First-principles data

Task: estimate the r²SCAN+rVV10 result for a Cl atom (no bond to the surface; accepting 3 H bonds from O) of reacted SiMeCl3 (split into CH3Cl2Si (on O) and Cl (with no bond to the surface)) on amorphous Al2O3 with 7.2 OH groups/nm² (θ = 0.90 nm⁻²) (remark: one small patch, and a learned potential made the glass; the surface is metastable, as it has a lower form; other products may be lower).
Answer: shortest H-bond length H···A (accepted from O) 1.88 Å and Δz above the uppermost heavy atom of the adsorbate-free surface -0.6 Å